Calculated properties

gas-phase dissociation SiHMe2Cl → SiHMe2 + Cl
functional: PBE0-D3(BJ)//ωB97X-D3(BJ)
remark: not checked against measurements
bond dissociation energy (BDE) at 0 K: 4.84 eV

gas-phase dissociation RhCp(OH2) → RhCp + H2O
functional: ωB97M-V//ωB97X-D3(BJ)
remark: not checked against measurements
bond dissociation energy (BDE) at 0 K: 0.53 eV

gas-phase dissociation SiMe3(OAc) → SiMe2(OAc) + CH3
functional: ωB97M-V//ωB97X-D3(BJ)
remark: not checked against measurements
bond dissociation energy (BDE) at 0 K: 3.96 eV

gas-phase dissociation Al(iPr)Cl2 → AlCl2 + iPr
functional: r²SCAN-D4//ωB97X-D3(BJ)
remark: not checked against measurements
bond dissociation energy (BDE) at 0 K: 2.78 eV

gas-phase dissociation AlMe(tBu) → AlMe + tBu
functional: B2GP-PLYP-D3(BJ)//ωB97X-D3(BJ)
remark: not checked against measurements
bond dissociation energy (BDE) at 0 K: 1.33 eV

the gas-phase dissociation Ti(NH2)2 → Ti(NH2) + NH2
functional: r²SCAN-D4//ωB97X-D3(BJ)
remark: not checked against measurements
bond dissociation energy (BDE) at 0 K: 3.96 eV

the gas-phase dissociation CH2FCH=CH2 → CHFCHCH2 + H, parent molecule: 3-fluoropropene
functional: CCSD(T)//ωB97X-D3(BJ)
remark: not checked against measurements
bond dissociation energy (BDE) at 0 K: 3.59 eV

the gas-phase dissociation SiF2(OMe) → SiF2 + OCH3
functional: ωB97M-V//ωB97X-D3(BJ)
remark: not checked against measurements
bond dissociation energy (BDE) at 0 K: 2.61 eV

gas-phase dissociation NMe2Pr → CH3NCH2CH2CH3 + CH3, parent molecule: N,N-dimethylpropylamine
functional: B2GP-PLYP-D3(BJ)//ωB97X-D3(BJ)
remark: not checked against measurements
bond dissociation energy (BDE) at 0 K: 3.17 eV

Cl atom loss from gaseous SiCl(SH) to form Si(SH)
functional: B2GP-PLYP-D3(BJ)//ωB97X-D3(BJ)
remark: not checked against measurements
bond dissociation energy (BDE) at 0 K: 4.29 eV

gas-phase dissociation CuH(hfac) → CuH + hfac, hfac: hexafluoroacetylacetonato
functional: B2GP-PLYP-D3(BJ)//ωB97X-D3(BJ)
remark: not checked against measurements
bond dissociation energy (BDE) at 0 K: 2.39 eV

the gas-phase dissociation SiF2BrI → SiFBrI + F
functional: CCSD(T)//ωB97X-D3(BJ)
remark: not checked against measurements
bond dissociation energy (BDE) at 0 K: 6.59 eV

gas-phase dissociation pyridazine → C4H3N2 (SMILES [c]1ccnnc1) + H
functional: ωB97M-V//ωB97X-D3(BJ)
remark: not checked against measurements
bond dissociation energy (BDE) at 0 K: 4.82 eV

I atom loss from gaseous SiHBr₂I to form SiHBr₂
functional: r²SCAN-D4//ωB97X-D3(BJ)
remark: not checked against measurements
bond dissociation energy (BDE) at 0 K: 2.95 eV

the gas-phase dissociation TiCl2(NH2)2 → TiCl2(NH2) + NH2
functional: CCSD(T)//ωB97X-D3(BJ)
remark: not checked against measurements; some of this molecule's thresholds have a large triples correction
bond dissociation energy (BDE) at 0 K: 3.60 eV

gas-phase dissociation SiCl2(OSiMe3) → SiCl2 + OSiMe3
functional: r²SCAN-D4//ωB97X-D3(BJ)
remark: not checked against measurements
bond dissociation energy (BDE) at 0 K: 3.98 eV